Calculated properties

r2SCAN+U gives monoclinic Co2Ba2O5 [C2/c, No. 15] a ρ_calc of 5.41 g/cc. r2SCAN+U predicts that Li5V3O8 [P212121] has a ρ_calc of 3.80 g/cc and an energy relative to competing phases of 35 meV per atom. r2SCAN+U predicts that BeAlCrO4 [Pnma] has a ρ_calc of 4.21 g/cc and an energy relative to competing phases of 16 meV per atom. r2SCAN+rVV10 gives orthorhombic bismuth sodium titanate [Amm2, No. 38] a ρ_calc of 6.02 g/cc and a cohesive energy (E_coh) of 5.77 eV/atom. Measurements on Na0.5Bi0.5TiO3 (alloy, rhombohedral perovskite, R3c) find a density of 6.01 g/cm³ (ceramic, X-ray density, powder XRD Rietveld). r2SCAN+rVV10 predicts that monoclinic BiEuO4 [P2/c, No. 13] has a ρ_calc of 8.72 g/cc, an energy relative to competing phases of 12 meV per atom and a cohesive energy (E_coh) of 4.71 eV/atom. r2SCAN predicts that monoclinic U9B2N9 [C2/m, No. 12] has a ρ_calc of 13.66 g/cc, an energy relative to competing phases of 10 meV per atom, a cohesive energy (E_coh) of 6.65 eV/atom and a D(E_F) of 0.58 per eV per atom. r2SCAN+U gives monoclinic ferrous oxide [C2/m, No. 12] a ρ_calc of 3.24 g/cc and an energy relative to competing phases of 171 meV per atom. Experimentally, FeO (Fm-3m) has a density of 6 g/cm³ (300 K). r2SCAN gives cubic ZnCuNd2 [Pm-3m, No. 221] a ρ_calc of 7.29 g/cc, an energy relative to competing phases of 32 meV per atom and a D(E_F) of 0.87 per eV per atom.